First-principles data

Compound & Space group & System & Functional & Result \\
\hline
Ni5Pd3Cu4Sn4 & Pmmm & - & HSEsol+SOC & density of states within about 0.4 eV of the Fermi level 0.379 states/eV per atom; energy of mixing from Pd2CuSn and Ni2CuSn in the Pmmm structure 24.21 meV/atom \\
Al₆Rh₄CoPt & No. 38 & - & HISS & density of states within about 0.4 eV of the Fermi level 0.208 states/eV per atom \\
Zr₅HfN₆ & No. 189 & - & r²SCAN & density of states within about 0.4 eV of the Fermi level 0.559 states/eV per atom; energy of mixing from ZrN and HfN in the P-62m structure 13.66 meV/atom \\
In₃NPSb & No. 8 & neutral In-site vacancy (V_In) (site 5 of 6), 36-atom cell & r²SCAN+D3(BJ) & density of states within about 0.4 eV of the Fermi level 0.127 states/eV per atom \\
ScLa₃Sr₃Se₈ & No. 166 & - & OFR2 & density of states within about 0.4 eV of the Fermi level 0.400 states/eV per atom \\
Rh₂SrO₆ & No. 162 & - & r²SCAN & density of states within about 0.4 eV of the Fermi level 0.412 states/eV per atom; spin polarisation near the Fermi level -60.18 %; largest spin moment on one atom 0.992 μB \\
AuPt₃Sr₂Ge₄ & No. 115 & neutral Pt-site vacancy (V_Pt) (4-fold site), 30-atom cell & HSE06 & density of states within about 0.4 eV of the Fermi level 0.349 states/eV per atom \\
Ir₃AgLa₂Ge₄ & No. 21 & Ni substitutional on Ir (Ni_Ir) (4-fold site), 1 in 9 & GGA-PBEsol & density of states within about 0.4 eV of the Fermi level 0.605 states/eV per atom \\
ScV2Ga4 & I4/mmm & - & GGA-PBEsol & density of states within about 0.4 eV of the Fermi level 0.558 states/eV per atom \\
Ga₈PtY₂ & No. 123 & neutral Pt-site vacancy (V_Pt), 44-atom cell & HSE06 & density of states within about 0.4 eV of the Fermi level 0.311 states/eV per atom \\
HfTaS2Te2 & P3m1 & - & r²SCAN+rVV10 & density of states within about 0.4 eV of the Fermi level 0.428 states/eV per atom \\
La2Pt3AgSi4 & P-4m2 & neutral Si-on-Pt antisite (5-fold site), 40-atom cell & HSE06 & density of states within about 0.4 eV of the Fermi level 0.310 states/eV per atom \\
Cu₃Au₂Pt & No. 12 & - & rev-vdW-DF2 & density of states within about 0.4 eV of the Fermi level 0.315 states/eV per atom \\
AlNi₃La₂Ge₄ & No. 21 & - & LDA & density of states within about 0.4 eV of the Fermi level 0.432 states/eV per atom \\
Au₆Pd & No. 123 & neutral native Pd interstitial (Pdᵢ), 28-atom cell & HSE06 & density of states within about 0.4 eV of the Fermi level 0.236 states/eV per atom \\
Gd4PdGa12 & Im-3m & Sn substituting for Ga (9-fold site), 1 in 24 & BEEF-vdW & density of states within about 0.4 eV of the Fermi level 0.449 states/eV per atom; largest spin moment on one atom 6.743 μB \\